Computed values

Task: estimate the PET-OMat-S (machine-learned potential) result for substitutional Sn on the Al site (Sn_Al) in In3AlPAs3 (Pm) (1 in 4).
Answer: substitution energy E_sub 0.9 eV